DFT results

[r2SCAN meta-GGA] VCrFeAl (No. 216): reflectance at 450 nm = 54 %, reflectance at 550 nm = 56 %, reflectance at 633 nm = 53 %, reflectance at 650 nm = 52 %
[r2SCAN meta-GGA] CaIr2GaSi (No. 129): reflectance at 450 nm = 51 %, reflectance at 550 nm = 56 %, reflectance at 633 nm = 56 %, reflectance at 650 nm = 56 %
[r2SCAN meta-GGA] Mg2NbIn4 (No. 139): reflectance at 450 nm = 57 %, reflectance at 550 nm = 49 %, reflectance at 633 nm = 47 %, reflectance at 650 nm = 47 %
[r2SCAN meta-GGA] ScTi5Ru6 (No. 71): reflectance at 450 nm = 60 %, reflectance at 550 nm = 59 %, reflectance at 633 nm = 59 %, reflectance at 650 nm = 59 %
[r2SCAN meta-GGA] WPt6Ag (No. 123): reflectance at 450 nm = 69 %, reflectance at 550 nm = 69 %, reflectance at 633 nm = 70 %, reflectance at 650 nm = 70 %
[r2SCAN meta-GGA] Ca3AgGa3Sn2 (No. 189): reflectance at 450 nm = 56 %, reflectance at 550 nm = 65 %, reflectance at 633 nm = 66 %, reflectance at 650 nm = 65 %
[r2SCAN meta-GGA] Ca3AuGe3 (No. 12): reflectance at 450 nm = 47 %, reflectance at 550 nm = 45 %, reflectance at 633 nm = 41 %, reflectance at 650 nm = 40 %
[r2SCAN meta-GGA] TiS (I41md): reflectance at 450 nm = 39 %, reflectance at 550 nm = 44 %, reflectance at 633 nm = 50 %, reflectance at 650 nm = 51 %